DFT results

Crystal	System	Functional	Remark	Apparent activation energy relative to the gas-phase reactant [eV]
HF* → F* + H* bond scission on Al-terminated Al₃Ta (110) pre-covered with 17.2 F nm⁻²	slab area 1.4 × 10⁻¹⁴ cm² per cell	RPBE//rev-vdW-DF2	the layer has a lower arrangement that the search missed; the surface itself rearranges; counts from the reactant's rearranged layer; the top may be too high, as its layer is in a higher form than the reactant's; may include a further rebuilding of the surface; the layer is metastable	1.41
adsorbed Ru(acac)2(CO)₂ → adsorbed Ru(acac)(CO)₂ + adsorbed acac on Ru(0001) pre-covered by O at 7.5 nm⁻²	1.59 nm² cell, acac: acetylacetonate	r2SCAN+rVV10//rev-vdW-DF2	the same calculation in rev-vdW-DF2 missed its lab check on clean surfaces' barriers; any barrier to entering the layer is left out; only an estimate, as no saddle converged	-1.76
HCOOH* → HCO* + OH* on Mo(110) precovered with 10.7 O atoms/nm²	slab area 1.12 × 10⁻¹⁴ cm² per cell	RPBE//rev-vdW-DF2	the layer has a lower arrangement that the search missed; the barrier may be far too high, as the path may not begin at the reactant's lowest pose; counts from the reactant's rearranged layer; the top may be too high, as its layer is in a higher form than the reactant's; any barrier to entering the layer is left out	0.54
cleavage of one Al–CH₃CH(CH₂)CH₃ bond in adsorbed Al(CH₃CH(CH₂)CH₃)3 to give Al(CH₃CH(CH₂)CH₃)2* + CH₃CH(CH₂)CH₃* on the mixed-terminated (Al/Sc) Al₃Sc(111) slab precovered by 5.4 I atoms per nm²	slab area 2.03 × 10⁻¹⁴ cm² per cell	r2SCAN+rVV10//rev-vdW-DF2	the same calculation in rev-vdW-DF2 missed its lab check on clean surfaces' barriers; the saddle has no imaginary mode on a rigid slab; any barrier to entering the layer is left out	0.10